{"compound": "Sc4CdZn3", "space_group": "P4/mmm", "method": "r2SCAN, with independent particles", "k_film(193 nm)": 2.74, "refractive index n of the film at 193 nm": 1.08}
{"compound": "BiIn2", "space_group": "P6_3/mmc, No. 194", "method": "r2SCAN+rVV10", "hyperbolic bandwidth [eV]": 0.00, "chroma in the L*a*b* color space": 2, "CIE L*": 90, "color coordinate a*": 0.00, "b* color value (+ yellow, − blue)": -2, "minimum plasma energy over polarizations [eV]": 6.36}